First-principles data

orthorhombic Cu2S (Cmcm) by DFT (r2SCAN) => formation enthalpy -0.20 eV atom⁻¹ [observed: Cu2S (chalcocite, P21/c): formation enthalpy = -79.5 kJ/mol, or -0.275 eV/atom (298.15 K)]
cubic Mg2Pd6Be (Fm-3m) by DFT (r2SCAN) => volume 14.9 A^3/atom
trigonal Na3Bi3Se4S2 (P-3m1), element: Bi by r2SCAN, initial state alone => mean initial-state EB(Bi 4f7/2) 156.97 eV, span of 4f7/2 core-level energies over all bismuth sites without final-state effects 0.34 eV
cubic La2Pd6Cu (Fm-3m) by DFT (r2SCAN) => density ρ 9.68 g/cm³, formation energy with respect to competing phases 54 meV/atom, cohesion energy 4.73 eV atom⁻¹, density of states at the Fermi energy 0.16 per eV per atom
cubic Zr6Pd16Zn7 (Fm-3m), C interstitial defect by DFT (r2SCAN) => binding energy for single-C insertion 1.42 eV, relaxation volume of one C interstitial -1.2 Å3, change in total magnetic moment of the cell on adding one C atom 0.00 μB
tetragonal CsAg7Bi8F32 (P4/mmm) by r2SCAN0 => formation enthalpy -2.21 eV atom⁻¹
orthorhombic Al4GeC4 (Pnnm), (101) slab by DFT (r2SCAN) => surface energy σ 1.85 J/m^2
tetragonal Ba3ZnO4 (P4/mmm), (111) slab by DFT (r2SCAN) => surface energy σ 0.65 J/m^2